Calculations on LaAlS3 (#167) with PBEsol (remark: doubtful: the cell and its end members may not have kept one structure) yield an energy of mixing ΔE_mix (reference states: La2S3 and Al2S3, both in space group R-3c) of 3.723 meV/atom.